Formula & Space group & Theory & Energy of formation [eV per atom] \\
\hline
ordered Ga$_{0.5}$Al$_{0.5}$Sb & C222, No. 21 & PBE+rVV10L & 0.03 \\